Computed values

With PET-MAD corrected by r2SCAN, by heating in classical dynamics, we obtain for AlV2BO8 (I-4) (temperature: 800) a temperature of its mean structure's first change of symmetry in dynamics under a potential corrected by DFT of 125 K.